DFT results

Q: What does r2SCAN+rVV10 give for an Au interstitial defect (Au_i) in rhombohedral Sb2Te3 (R-3m)?
A: The gold Bader net charge at a total defect charge of +1 is -0.18 e and the gold Bader net charge at a total defect charge of -1 is -0.41 e.

Q: What does DFT (r2SCAN) give for Au substituting for In (Au_In) in ordered In0.125Al0.875N (Cm) (alloy with an ordered atomic arrangement)?
A: The gold Bader net charge at a total defect charge of +2 is 0.76 e, the gold Bader net charge at a total defect charge of +1 is 0.63 e, the gold Bader net charge at a total defect charge of 0 is 0.47 e, the gold Bader net charge at a total defect charge of -1 is 0.25 e and the gold Bader net charge at a total defect charge of -2 is -0.03 e.

Q: What does r2SCAN+rVV10 give for interstitial Au in Ge4SeS3 (P-1) (an ordered alloy)?
A: The gold Bader net charge at a total defect charge of +1 is -0.16 e and the gold Bader net charge at a total defect charge of -1 is -0.29 e.

Q: What does DFT (r2SCAN) give for an Au interstitial defect (Au_i) in alpha-quartz SiO2 (remark: this charge state isn't settled)?
A: The gold Bader net charge at a total defect charge of -2 is -0.76 e.